Simulation summary

MgVSiO4 (space group Imma); r2SCANh; formation enthalpy -2.93 eV/atom
Pd8Te (space group I4/mmm); r²SCAN; formation enthalpy -0.13 eV/atom
ZnAs2Cl2 (space group P-3m1); rev-vdW-DF2; formation enthalpy -0.73 eV/atom
Tl2HgSnS4 (space group I-42m); r²SCAN; formation enthalpy -0.43 eV/atom
Co4Cr2O9 (space group P321, trigonal); r²SCAN; formation enthalpy -1.68 eV/atom
Mg2TiB6 (space group Pbam); r²SCAN; formation enthalpy -0.29 eV/atom
CdSnBi2 (space group P-4m2, tetragonal); r2SCAN+rVV10; formation enthalpy 0.08 eV/atom
Sn4Sb (space group P-3m1, trigonal); r²SCAN; formation enthalpy 0.01 eV/atom
Bi2CrRhO6 (space group R3, rhombohedral); r2SCAN+U; formation enthalpy -1.49 eV/atom
LiMg4ReC4 (space group Pmmn, orthorhombic); r2SCANh; formation enthalpy 0.13 eV/atom
Ca2CrNbO6 (space group P2_1/c, monoclinic); r2SCAN+U; formation enthalpy -3.13 eV/atom
SbAsS3 (space group Pnma); r2SCAN+rVV10; formation enthalpy -0.21 eV/atom